Simulation summary

We ran HSE06 hybrid DFT on K on Ga's site in wurtzite GaN (P63mc) (charge 0, spin 1, about Cs symmetry, nucleus: K with 5 N at 2.35 to 3.05 Å, part of the defect, 2.35 Å from the atom with the most spin) (remark: the isotropic part lacks core polarization) and found that its principal hyperfine constant A of ³⁹K with the least absolute value is 9.85 MHz, its ³⁹K Ayy (principal hyperfine value intermediate in magnitude) is 15.1 MHz and its potassium-39 hyperfine principal value, largest by magnitude is 20.9 MHz.